DFT results

CuSn2As3 (Cc, #9), sulfur dopant on an arsenic site (site 2 of 3), 1 in 18; GGA-PBEsol; substitution energy 0.0 eV
TaV3Te8 (P-6m2, #187), arsenic dopant on a tellurium site (site 4 of 4), 1 in 24; rVV10; substitution energy 0.5 eV